Calculated properties

Within r²SCAN, TaC (#225) (under uniaxial tension along [110], all other stress components relaxed) (remark: past the first instability in r2SCAN) is found to have a shortest interatomic distance d(Ta–C) at the highest stress for pairs that were neighbours before straining of 2.12 angstrom and a maximum Ta–C bond length at peak stress (bonds as defined in the unstrained crystal) of 2.61 angstrom.